Calculated properties

Fe3RhIr2 (Cmmm); DFT-r2SCAN; Vzz at the Ir nucleus: 1.59 ×10²¹ V/m²; EFG asymmetry (Ir): 0.30; absolute value of the nuclear quadrupole coupling constant of iridium: 31.4 MHz; highest nuclear quadrupole resonance frequency of iridium: 16.0 MHz
Ca2RhIr3 (#166); DFT-r2SCAN; Vzz at the Ir nucleus: -14.9 ×10²¹ V/m²; EFG asymmetry (Ir): 0.41; absolute value of the nuclear quadrupole coupling constant of iridium: 293 MHz; highest nuclear quadrupole resonance frequency of iridium: 151 MHz
IrSiTe (#14); DFT-r2SCAN; Vzz at the Ir nucleus: 13.0 ×10²¹ V/m²; EFG asymmetry (Ir): 0.16; absolute value of the nuclear quadrupole coupling constant of iridium: 257 MHz; highest nuclear quadrupole resonance frequency of iridium: 129 MHz
Pb3HgO3 (#148); r2SCAN+rVV10; Vzz at the Hg nucleus: 1.33 ×10²¹ V/m²; EFG asymmetry (Hg): 0.00; absolute value of the nuclear quadrupole coupling constant of mercury: 12.4 MHz; highest nuclear quadrupole resonance frequency of mercury: 6.22 MHz